Computed values

## gaseous PMe2(NCO)⁺, doublet, cation of: (isocyanato)dimethylphosphine
ωB97X-D3(BJ) results
Hirshfeld charge on the P atom: 0.52 e
Hirshfeld charge on each methyl ligand: 0.19 e
Hirshfeld charge on the isocyanato ligand: 0.10 e
Hirshfeld spin population on the P atom: 0.63
Hirshfeld spin population on each methyl ligand: 0.1
Hirshfeld spin population on the isocyanato ligand: 0.18

## a-InGaZnO$_{4}$ at a low density of 4.75 g/cm³, O atom (bonded to 1 In, 1 Ga and 2 Zn; 3.29 Å from the defect) at an O vacancy holding one H (charge +1; as H on metal; the missing O was bonded to 1 In, 2 Ga and 1 Zn; nearest metals Ga at 1.9 Å, Ga at 2.2 Å, In at 2.3 Å, Zn at 2.5 Å and Ga at 3.0 Å)
r2SCAN meta-GGA results
remark: such values missed their lab check; a learned potential made the glass
quadrupole coupling C_Q of ¹⁷O: 2.49 MHz
field-gradient asymmetry η: 0.62

## gas-phase reaction AlH2Br → AlH2 + Br
a collision-limit estimate on ωB97M(2)//PBE0-D3(BJ) results
remark: not checked against measurements
log10 of an upper bound on the high-pressure rate constant in s⁻¹ (200 °C): -31.6
log10 of an upper bound on the high-pressure rate constant in s⁻¹ (300 °C): -23.3
log10 of an upper bound on the high-pressure rate constant in s⁻¹ (400 °C): -17.4

## interstitial H2O (molecular or as 2 OH) in a-In-Ga-Zn-O with In:Ga:Zn = 3:2:1, charge 0, as two hydroxyls, with O bonded to In at 2.11 Å, In at 2.14 Å, and O bonded to Zn at 1.99 Å, In at 2.06 Å
r2SCAN meta-GGA results
remark: a learned potential made the glass
highest harmonic wavenumber of the defect's atoms, with the host held: 3486 cm-1
mean Bader charge of that O: -1.29 e